Simulation summary

BaSrAu4 (P6/mmm) | LDA | density of states within about 0.2 eV of the Fermi energy 0.333 states/eV per atom
Li4SeO5 (C2/c), Nb_Se, 1 out of 4 | mBEEF | total spin magnetic moment of the cell 1 μ_B | largest local magnetic moment (spin contribution) 0.124 μ_B